fcc Al(100)/tetragonal ZnP<sub>2</sub>(001)
functional: r2SCAN+rVV10
shortest distance across: 2.46 Å
interface dipole: 0.249 eV

ordered Ge<sub>0.2</sub>Si<sub>0.8</sub>C (space group Cmc2<sub>1</sub>, #36)
functional: r2SCAN+rVV10
formation energy: -0.18 eV/atom

Ccce AuSn4(001) on P63/mmc BN(0001)
functional: r2SCAN+rVV10
shortest distance across: 3.57 Å
interface dipole: 0.387 eV

In<sub>0.125</sub>Al<sub>0.375</sub>Ga<sub>0.5</sub>As/InP, strained to In<sub>0.5</sub>Ga<sub>0.5</sub>As (001)
functional: HSE06 + SOC
electron barrier from the first layer into the second: -0.242 eV
hole barrier from the first layer into the second: 0.372 eV
computed first layer's gap: 1.26 eV
computed second layer's gap: 1.39 eV